First-principles data

formula & symmetry & case & method & result \\
\hline
(11-20) Ag1 F2 H1 surface & R-3m, #166 & d_slab = 7.4 Å & HSE06@PBE & calculated band gap 3.95 eV \\
(010) Se3 Tl2 Zr1 surface & P2_1/m, #11 & d_slab = 8.0 Å & mBEEF & ionization potential 5.74 eV \\
Be2Si2SbAs3 & C2 & - & DFT-PBEsol & onset of strong absorption (10 per μm) 2.179 eV; reflectance at 589 nm 41.18 %; refractive index at 589 nm 4.554; extinction coefficient at 589 nm 0.346; refractive index at 193 nm 1.229; extinction coefficient at 193 nm 2.699 \\
B1 Cr1 F6 In1 & P1, #1 & O substitutional on F (site 4 of 6), 4.17% O doping & DFT-PBEsol & net spin moment of the cell 15 μB; largest spin moment on one atom 3.046 μB \\